According to r2SCAN+rVV10, HgBi2O4 (C2/m) has a magnetization M of 0.00 Bohr magnetons per atom. According to r2SCAN, Al5Mg19Ba6 (F-43m) has a magnetization M of 0.13 Bohr magnetons per atom. At the r2SCAN level, Li9Ir8Al19 (P-31m) shows a magnetization M of 0.00 Bohr magnetons per atom. According to r2SCAN+U, WO2 (tungsten dioxide) (P21) has a magnetization M of 0.00 Bohr magnetons per atom. According to PBEsol, NiCo2Mg2Si (Cmcm) has a magnetization M of 0.00 Bohr magnetons per atom. At the r2SCAN+rVV10 level, W9Se6S11 (C2/m) shows a magnetization M of 0.00 Bohr magnetons per atom. According to r2SCAN, Pd5Hg2In4 (I4/mmm) has a magnetization M of 0.00 Bohr magnetons per atom. At the r2SCAN+rVV10 level, Hf2KGeTe2 (P63/mmc) shows a magnetization M of 0.00 Bohr magnetons per atom. At the r2SCAN+rVV10 level, Li2Si7As6 (C2/m) shows a magnetization M of 0.00 Bohr magnetons per atom. At the r2SCAN level, Th3SrN4 (R-3m) shows a magnetization M of 0.00 Bohr magnetons per atom. According to r2SCAN, NiMgGd2O6 (P21/c) has a magnetization M of 0.00 Bohr magnetons per atom. According to r2SCAN, Ru5FeMn2 (Amm2) has a magnetization M of 0.13 Bohr magnetons per atom. At the HSE06 level, BeZn3O4 (Cm) shows a magnetization M of 0.00 Bohr magnetons per atom. At the r2SCAN+U level, CoHf4As6O24 (R-3) (remark: the magnetic order is undecided) shows a magnetization M of 0.09 Bohr magnetons per atom. According to r2SCAN+U, Fe8Ca7BTe8O48 (P1) (remark: the magnetic order is undecided) has a magnetization M of 0.46 Bohr magnetons per atom. According to r2SCAN, Cu2V2O7 (copper pyrovanadate) (Fdd2) has a magnetization M of 0.00 Bohr magnetons per atom. According to r2SCAN, TlNbO3 (thallium niobate) (R3m) has a magnetization M of 0.00 Bohr magnetons per atom. According to r2SCAN, Ru3RhTl4O14 (Pmna) (remark: the magnetic order is undecided) has a magnetization M of 0.00 Bohr magnetons per atom. At the r2SCAN level, Mg3Cu2GeO6 (C2/m) shows a magnetization M of 0.00 Bohr magnetons per atom. According to r2SCAN, Ti4Si6SeS (Amm2) has a magnetization M of 0.00 Bohr magnetons per atom. At the r2SCAN+U+rVV10 level, TiWSiO12P2 (P-1) shows a magnetization M of 0.00 Bohr magnetons per atom. According to r2SCAN+D4, Sb7Te (R3m) has a magnetization M of 0.00 Bohr magnetons per atom. At the r2SCAN level, Ni2Sr2GeP (Cmc21) (remark: the magnetic order is undecided) shows a magnetization M of 0.00 Bohr magnetons per atom. According to r2SCAN, TlNaKRbF6 (P-1) has a magnetization M of 0.00 Bohr magnetons per atom.